crystal	space group	system	experiment	theory	remark	result
Ag4 In4 Ti3 Zr1	P4̄3m	-	-	HSE06	-	density 7.338 g/cc; average distance from each atom to its closest neighbor 2.731 Å; unit cell dimension a 6.339 Å; mean separation ⟨d⟩ between zirconium and its 4 closest neighbors 2.787 Å; mean separation ⟨d⟩ between titanium and its 4 closest neighbors 2.731 Å
Co2 Pt1 Ti3	P4/mmm	-	-	LDA	doubtful: it includes the strain energy of another functional's geometry	formation energy -0.58 eV per atom
SrPdF6	Fm-3m	-	-	r2SCAN	-	unit cell dimension a 8.603 Å; density 3.213 g/cc; average distance from each atom to its closest neighbor 1.969 Å
Cu2 La1 O4 Y1	P6̄m2	(2,2) superlattice	-	r2SCAN	-	formation energy -2.56 eV per atom
Cu3 Pt1	C2/m	using the PtAu₃ cell parameters	unstrained Cu3 Pt1 (disordered fcc (A1), Fm-3m): band gap 0 eV (metallic, no gap)	HSE06	-	calculated band gap 0.00 eV
Al3 Ni1 Ta2	R3̄m	-	-	EAM (force field)	doubtful: it relaxed to a cell whose proportions differ from the given one's by over 8%	K_0 123 GPa
P2 Rh2 Sr1	P3₂21	-	-	r2SCAN	-	atomic volume 18.5 A^3/atom
iridium monoboride	Cmcm	-	-	RPA@r2SCAN	doubtful: it includes the strain energy of another functional's geometry	relative total energy (P4/nmm phase taken as zero) -12.42 meV per atom